Simulation summary

orthorhombic AgAuGa2S4 (P222_1, #17) (2/2 superlattice) was studied in PBE0, where its calculated band gap Eg equals 2.13 eV.

Within TPSS, hexagonal CsBaSb (P6_3/mmc, #194) is found to have a calculated band gap Eg of 0.60 eV.

Within WC, monoclinic Mg3Cd3SeSTe4 (Cm, #8) (1/1 superlattice) is found to have a calculated band gap Eg of 1.04 eV.

Within DFT-r2SCAN, TaTeS3 (Ama2) is found to have a calculated band gap Eg of 0.00 eV.